Computed values

DFT (r2SCAN) predicts that Mn6FeRu (space group R-3m) has an E_f of -0.01 eV atom⁻¹.
DFT (r2SCAN) gives TiCo5Si2 (space group P4/mmm) an E_f of -0.44 eV atom⁻¹.
DFT (r2SCAN) predicts that Zr6Pt16Si7 (space group Fm-3m) has an E_f of -1.03 eV atom⁻¹.
DFT (r2SCAN) gives Cs2NaIrO4 (space group I4/mmm) an E_f of -1.32 eV atom⁻¹.